Simulation summary

- CoAl5Te3O18 (Cmm2), (010) surface, no spin: DFT (r2SCAN) surface energy 1.6 J/m^2
- monazite-type YPO₄(031): DFT (r2SCAN) surface energy 0.8 J/m^2